Calculated properties

Task: estimate the HISS result for ordered Ta₀.₅Nb₀.₅Ir₅ (space group C2/m, #12).
Answer: average DOS within approximately ±0.4 eV of the Fermi level 0.397 states/eV per atom

In experiments on Mg2TiO4 (Fd-3m), the density is 3.52 g/cm³ (293 K).
Q: What does DFT-PBEsol give for Mg2TiO4 (space group P-3m1)?
A: The density is 3.370 g/cc, the average nearest-neighbour interatomic distance is 1.886 angstrom, the lattice parameter a is 5.996 angstrom, the length of lattice vector c is 5.080 angstrom and the average distance from the Ti site to its 4 nearest neighbors is 1.824 angstrom.

Q: What does DFT-PBEsol give for BaO6 (space group C2/c) (+3.6% shear strain between [001] and [010])?
A: The calculated energy gap is 0.00 eV.

Task: estimate the DFT-r2SCAN result for VAsSiO (space group Pmma, #51) (remark: doubtful: it includes the strain energy of another functional's geometry).
Answer: ΔHf -0.75 eV/atom

Task: estimate the TPSS result for Ba2ScBiO6 (space group R-3) (on the lattice of Pb2ScBiO6).
Answer: average electron effective mass 0.54 m₀

Q: What does PBEsol+DMFT give for Ni₂TaB₄ (space group Immm, #71) (under 1.5 GPa pressure)?
A: The calculated energy gap is 0.00 eV.

Task: estimate the PET-OMAD-S (machine-learned potential) result for InGa4Al2N7 (space group R3m).
Answer: ΔHf -0.73 eV/atom

Task: estimate the DFT-r2SCAN result for Al₃Cu₁₀Ni (space group P3m1, #156) (under 12 GPa pressure).
Answer: calculated energy gap 0.00 eV

Task: estimate the DFT-r2SCAN result for W2RuCo3 (space group R-3m) (on the lattice of Nb2RuCo3) (remark: doubtful: the cells may be in different spin or electronic states, so their differences needn't come from the stated change).
Answer: reflectance at 589 nm 62.59 %, RI at 589 nm 3.256 and 589 nm extinction coefficient 4.086

Q: What does DFT-r2SCAN give for Al₃In₃N₅Sb (space group P3m1, #156)?
A: The reflectance at 589 nm is 34.87 %, the RI at 589 nm is 1.426, the 589 nm extinction coefficient is 1.695, the RI at 193 nm is 1.776 and the 193 nm extinction coefficient is 1.449.

Q: What does DFT-PBEsol give for SnPbLi₂S₂Se₂ (space group P4̄2₁m, #113) (remark: doubtful)?
A: The harmonic mean of the directional hole effective masses is 0.586 m₀.

Q: What does MACE-MPA-0 (machine-learned potential) give for Pd₅CrTe (space group P4/mmm, #123)?
A: The ΔHf is -0.15 eV/atom.